According to r2SCAN shifted to the HSE06 gap, monoclinic LaNbO₄ has a refractive index along the b axis at 589 nm of 2.08, a refractive index (589 nm, nearly ⊥ bc plane) of 2.12 and an index of refraction at 589 nm for light polarized 9° from the c-axis of 2.17. Experimentally, it has a refractive index of 2.2 (at 589 nm, greatest principal value).
At the r2SCAN shifted to the HSE06 gap level, MgHgZnF₆ (P-31c, no. 163) shows a RI at 589 nm (polarization ⊥ c) of 1.56 and a refractive index for 589 nm light polarised parallel to the c-axis of 1.55.
According to r2SCAN+rVV10 shifted to the HSE06 gap, SrGdAgTe₃ (Cmcm, no. 63) has a refractive index na at 589 nm of 3.33, a refractive index along the b axis at 589 nm of 3.37 and a refractive index for 589 nm light polarised parallel to the c-axis of 3.41.
According to r2SCAN shifted to the HSE06 gap, LiAc₂TcO₆ (P2₁/c, no. 14) has a refractive index at 589 nm for light polarized at 53° to b of 0.19, an index of refraction at 589 nm for light polarized 25° from the c-axis of 1.22 and a refractive index at 589 nm for light polarized at 45° to b of 2.40.
According to r2SCAN shifted to the HSE06 gap, RbSiH3 (P21/m) has an index of refraction at 589 nm for light polarized 40° from the c-axis of 1.93, an index of refraction at 589 nm along a principal axis tilted 21° from a of 1.99 and a refractive index along the b axis at 589 nm of 2.02.
According to r2SCAN+U+rVV10 shifted to the HSE06 gap, C2H9Cl2NNiO4 (P21) has a refractive index along the b axis at 589 nm of 1.66, an index of refraction at 589 nm along a principal axis tilted 40° from a of 1.68 and an index of refraction at 589 nm for light polarized 40° from the c-axis of 1.70.
At the r2SCAN+rVV10 shifted to the HSE06 gap level, Ag₂BiAlSe₄ (Pmn2₁, no. 31) shows a refractive index na at 589 nm of 3.95, a refractive index along the b axis at 589 nm of 3.01 and a refractive index for 589 nm light polarised parallel to the c-axis of 3.45.
According to r2SCAN shifted to the HSE06 gap, FrCuF₅ (Immm, no. 71) has a refractive index na at 589 nm of 3.93, a refractive index along the b axis at 589 nm of 1.91 and a refractive index for 589 nm light polarised parallel to the c-axis of 1.92.
According to r2SCAN+rVV10 shifted to the HSE06 gap, CaAl2Si2-type BaCd₂As₂ has a RI at 589 nm (polarization ⊥ c) of 4.04 and a refractive index for 589 nm light polarised parallel to the c-axis of 3.93.
At the r2SCAN+rVV10 shifted to the HSE06 gap level, Cs₂Pu₂HfSe₆ (C2/m, no. 12) shows a RI at 589 nm (close to the ab-plane normal) of 2.19, an index of refraction at 589 nm along a principal axis tilted 4° from a of 2.58 and a refractive index along the b axis at 589 nm of 2.65.
According to r2SCAN+U shifted to the HSE06 gap, CoV2O6·2H2O (Pnma) has a refractive index na at 589 nm of 1.85, a refractive index along the b axis at 589 nm of 2.12 and a refractive index for 589 nm light polarised parallel to the c-axis of 2.01.
At the r2SCAN shifted to the HSE06 gap + SOC level, Rb₂Hg₃Te₂ (C2/m, no. 12) shows an index of refraction at 589 nm along a principal axis tilted 37° from a of 2.89, a refractive index along the b axis at 589 nm of 3.54 and an index of refraction at 589 nm for light polarized 47° from the c-axis of 3.81.
According to r2SCAN+rVV10 shifted to the HSE06 gap, C₂H₃N₃S (P2₁/c, no. 14) has a refractive index along the b axis at 589 nm of 1.76, an index of refraction at 589 nm along a principal axis tilted 22° from a of 1.93 and an index of refraction at 589 nm for light polarized 54° from the c-axis of 2.03.
At the r2SCAN shifted to the HSE06 gap level, NaZn4P3 (R-3m) shows a RI at 589 nm (polarization ⊥ c) of 3.73 and a refractive index for 589 nm light polarised parallel to the c-axis of 3.50.
According to r2SCAN shifted to the HSE06 gap, Ba₃Al₂N₄ (C2/c, no. 15) has a refractive index along the b axis at 589 nm of 2.55, an index of refraction at 589 nm for light polarized 24° from the c-axis of 2.57 and an index of refraction at 589 nm along a principal axis tilted 21° from a of 2.72.
At the r2SCAN shifted to the HSE06 gap level, As₂O₅ (P2₁2₁2₁, no. 19) shows a refractive index na at 589 nm of 1.83, a refractive index along the b axis at 589 nm of 1.85 and a refractive index for 589 nm light polarised parallel to the c-axis of 1.83.
At the r2SCAN+U+rVV10 shifted to the HSE06 gap level, Al₂TiI₄Br₄ (C2/m, no. 12) shows an index of refraction at 589 nm along a principal axis tilted 45° from a of 1.95, a refractive index along the b axis at 589 nm of 1.98 and an index of refraction at 589 nm for light polarized 38° from the c-axis of 2.03.
According to r2SCAN+rVV10 shifted to the HSE06 gap, RbSrLaBr₆ (P-31c, no. 163) has a RI at 589 nm (polarization ⊥ c) of 1.71 and a refractive index for 589 nm light polarised parallel to the c-axis of 1.69.
According to r2SCAN+rVV10 shifted to the HSE06 gap, KAg₂AsBr₆ (R3, no. 146) has a RI at 589 nm (polarization ⊥ c) of 2.33 and a refractive index for 589 nm light polarised parallel to the c-axis of 2.31.
According to r2SCAN+U shifted to the HSE06 gap, CsCuFeF₆ (P1, no. 1) has an index of refraction at 589 nm for light polarized 57° from the c-axis of 1.51, an index of refraction at 589 nm for light polarized 43° from the c-axis of 1.53 and an index of refraction at 589 nm along a principal axis tilted 5° from a of 1.56.
At the r2SCAN shifted to the HSE06 gap level, K₂GeTe₃O₁₂ (R-3m, no. 166) shows a RI at 589 nm (polarization ⊥ c) of 1.84 and a refractive index for 589 nm light polarised parallel to the c-axis of 1.89.
At the r2SCAN+rVV10 shifted to the HSE06 gap level, Ba₃O₂At₂ (C2/m, no. 12) shows an index of refraction for 589 nm light polarized perpendicular to the bc-plane of 2.00, a refractive index along the b axis at 589 nm of 2.06 and a refractive index for 589 nm light polarised parallel to the c-axis of 2.11.
At the r2SCAN+U shifted to the HSE06 gap level, In₃VO₆ (R-3, no. 148) shows a RI at 589 nm (polarization ⊥ c) of 2.14 and a refractive index for 589 nm light polarised parallel to the c-axis of 2.07.
According to r2SCAN+rVV10 shifted to the HSE06 gap, K₃Y₂US₆ (C2/m, no. 12) has a refractive index along the b axis at 589 nm of 1.96, a refractive index na at 589 nm of 1.96 and a refractive index n for 589 nm light polarised normal to (001) of 2.09.
At the r2SCAN shifted to the HSE06 gap level, RbAsH₂ (Pmmn, no. 59) shows a refractive index na at 589 nm of 1.82, a refractive index along the b axis at 589 nm of 2.03 and a refractive index for 589 nm light polarised parallel to the c-axis of 1.89.
At the r2SCAN shifted to the HSE06 gap level, Bi₇Ta₃O₁₈ (P1, no. 1) shows an index of refraction at 589 nm for light polarized 23° from the c-axis of 2.37, a refractive index at 589 nm for light polarized at 7° to b of 2.41 and an index of refraction at 589 nm along a principal axis tilted 27° from a of 2.43.
At the r2SCAN+rVV10 shifted to the HSE06 gap level, Ca3AlSb3 (Pnma) shows a refractive index na at 589 nm of 4.09, a refractive index along the b axis at 589 nm of 4.25 and a refractive index for 589 nm light polarised parallel to the c-axis of 4.57.
According to r2SCAN shifted to the HSE06 gap + SOC, SrSAt (C2/m) has an index of refraction at 589 nm along a principal axis tilted 38° from a of 2.09, a refractive index along the b axis at 589 nm of 2.10 and an index of refraction at 589 nm for light polarized 23° from the c-axis of 2.62.
At the r2SCAN+U shifted to the HSE06 gap level, MgNi2O4 (I41/a) shows a RI at 589 nm (polarization ⊥ c) of 2.76 and a refractive index for 589 nm light polarised parallel to the c-axis of 2.74.
At the r2SCAN+rVV10 shifted to the HSE06 gap level, CsRbSiTe₂Se (C2/m, no. 12) shows a refractive index along the b axis at 589 nm of 2.09, an index of refraction at 589 nm for light polarized 62° from the c-axis of 2.30 and an index of refraction at 589 nm along a principal axis tilted 24° from a of 2.38.
At the r2SCAN shifted to the HSE06 gap level, CaSnV2O8 (C2/m) shows a refractive index along the b axis at 589 nm of 1.95, an index of refraction at 589 nm along a principal axis tilted 10° from a of 1.95 and an index of refraction at 589 nm for light polarized 10° from the c-axis of 2.04.
According to r2SCAN shifted to the HSE06 gap + SOC, BiB3O6 (Pca21) has a refractive index na at 589 nm of 2.08, a refractive index along the b axis at 589 nm of 2.08 and a refractive index for 589 nm light polarised parallel to the c-axis of 2.12. As measured, BiB3O6 (C2) has a refractive index of 1.8111 (at 589 nm, middle principal value). As measured, BiB3O6 (C2) has a refractive index of 1.7585 (single crystal, least principal value).